DFT results

4H-silicon carbide in P63mc, #186, P_{Si}-Be_{Si}, 4H polytype, 0 charge state, C1 symmetry; DFT-r2SCAN; mean P–C distance (defect P to 4 C neighbours): 1.819 Å; mean Be–C distance (defect Be to 3 C neighbours): 1.841 Å; total spin moment m_spin: 1 μB